formula  symmetry  case  method  remark  theoretical E_gap [eV]  lab value
GaZnMn2  Fm-3m, #225  -  PBEsol+DMFT  -  0.00  -
RuTi2B2  P4/mbm, #127  (100) slab, 5.8 Å film  HISS  -  0.00  -
AlCu5AgPt  R3m, #160  -  r2SCAN  -  0.00  -
Zn2Ni3Mn  P-3m1, #164  (10-10) slab, 7.0 Å film  HSE12  -  0.00  -
Al5Ni4Ru  P4/mmm, #123  (110) slab, 8.2 Å film  HSE06  -  0.00  -
Mg2Sc3Pd4  P-3m1  (10-10) surface, 7.9 Å film  PBEsol  -  0.00  -
rhombohedral BiBaO3  -  (11-20) slab, 9.3 Å film  HSE06  -  1.57  -
Co2Fe  C2/m, #12  (001) slab, 4.0 Å film  HISS  -  0.00  -
Ru4CrTi3  P4/mmm, #123  -  HSEsol  -  0.00  -
Y6AsS5  C2/m, #12  -  HISS  -  0.00  -
CuMg3O4  Pm-3m, #221  -  PBEsol+DMFT  -  3.22  -
AgLi5I6  P31m, #157  -  HSE06@PBE  -  4.63  -
Ag4Cu5  -  (001) film, about 12 Å thick ({531} on the underlying cubic axes)  HSE06  -  0.00  -
Au3Al2  Pnma  -  HSEsol  -  0.00  -
ordered Ca3Mo0.5W0.5O6  R-3, #148  -  HSE06  -  4.28  -
V2Mo5  C2/m  (001) surface, 6.8 Å film  PBEsol  -  0.00  -
Sc4ZnC2Bi  P-6m2, #187  (11-20) slab, 6.7 Å film  r2SCAN  -  0.00  -
Au3Sc  Pmmn, #59  (001) slab, 14.9 Å film  TM  -  0.00  -
PtTi6Te2  P-62m, #189  (10-10) slab, 12.5 Å film  HISS  -  0.00  -
SnFe2Ba3O9  P-3m1, #164  -  HSE06  -  0.00  -
Al2CS  I-42d, #122  (110) slab, 7.1 Å film  HISS  -  2.69  -
CuNi2Co  R-3m, #166  (11-20) slab, 4.9 Å film  PBEsol+SOC  -  0.00  -
ordered AlTa0.5Nb0.5O4  Cm, #8  -  PBEsol  -  3.65  -
TaZrHf2S8  C2/m, #12  ultrathin sheet, 2 layers  HISS+SOC  -  0.00  -
Al4CN2S  I-42m, #121  -  HSE06  -  1.83  -
InZnZr2  -  slab cut parallel to the (100) plane, about 11 Å thick ({110} on the underlying tetragonal axes), with Ga for the outermost In  vdW-DF-cx  -  0.00  -
cubic Laves phase Ir2La  -  -  r2SCAN  -  0.00  band gap = 0 eV (a metal, no gap)
ordered Ag6Si0.5Ge0.5SO8  I-4m2, #119  -  r2SCAN  doubtful: the gap is so narrow that the bands may be crossed or inverted  0.02  -
CdSrCs2As2  P-4m2, #115  -  B3LYP  -  1.41  -
MnB4  -  slab cut parallel to the (010) plane, about 11 Å thick, with Ga for the outermost B  HISS  -  0.00  -
Ru3NbGe2  P4/mmm, #123  (110) slab, 4.2 Å film  HSE06  -  0.00  -
Ga2Au2Sb  P63/mmc, #194  (0001) slab, 19.2 Å film  HSE06  -  0.00  -